When ScLa₅O₉ (P3m1, No. 156) is calculated with PET-OMat-S (machine-learned potential), the V/N is 15.8 Å³/atom.